| crystal | symmetry | case | functional | remark | result |
|---|---|---|---|---|---|
| O4ScTa | P2_1, no. 4 | constrained to the YTaO4 lattice | DFT (PBEsol) | - | average electron effective mass 2.29 m₀ |
| As4SSe | Pc, no. 7 | - | rev-vdW-DF2 | doubtful | mean density of states in a window of roughly ±0.4 eV centred on EF 0.368 states/eV per atom |